defect complex of an oxygen vacancy and an added fluorine atom near the a-SiO2/a-InGaZnO4 heterointerface (model 2), in the amorphous InGaZnO4, 1.3 Å away from interface 2
functional: r2SCAN
remark: one site in one model; shallow levels aren't counted
Fermi-level-independent charge state in the band gap of amorphous InGaZnO4: 1 e

substitutional aluminum (Al_Ga) near the interface in an amorphous HfO2-on-InGaZnO4 stack, both layers amorphous, in the amorphous InGaZnO4, 1.0 Å away from interface 1
functional: HSE06
remark: one site in one model; shallow levels aren't counted
Fermi-level-independent charge state in the band gap of amorphous InGaZnO4: 0.00 e

defect complex of an oxygen vacancy and an added fluorine atom near the a-Al2O3/a-InGaZnO4 heterointerface, in the amorphous InGaZnO4, 2.4 Å away from interface 1
functional: HSE06
remark: one site in one model; shallow levels aren't counted
Fermi-level-independent charge state in the band gap of amorphous InGaZnO4: 1 e